DFT results

| Crystal | Case | Method | Remark | Shortest bond length Ga-O [Å] | Longest bond length Ga-O [Å] | Bond length Ga-Cl (to the adsorbate) [Å] |
|---|---|---|---|---|---|---|
| pristine am-InGaZnO$_{4}$ surface | surface Ga atom (bonded to 4 O, and to Cl of the adsorbate; 2.1 Å below the adsorbate-free surface's top heavy atom) beside intact adsorbed HfCl4, surface concentration Γ = 0.86 nm⁻² | r²SCAN+rVV10 | one small patch, and a learned potential made the glass | 1.81 | 1.94 | 2.58 |